{"compound": "tetragonal InAsS₄", "space_group": "I4̄", "system": "Si-for-As substitution (Si_{As})", "method": "r²SCAN+rVV10 with HSE06 band edges", "number of unpaired electrons in the +1 charge state": 0.00, "number of unpaired electrons in the 0 charge state": 1, "number of unpaired electrons in the -1 charge state": 0.00}
{"compound": "orthorhombic CsOH (cesium hydroxide)", "space_group": "Pnma", "system": "S-for-O substitution (S_{O})", "method": "r²SCAN with HSE06 band edges", "remark": "further charges may be stable", "luminescence band width at 300 K for capture of an electron by the defect with charge +2 [eV]": 0.94}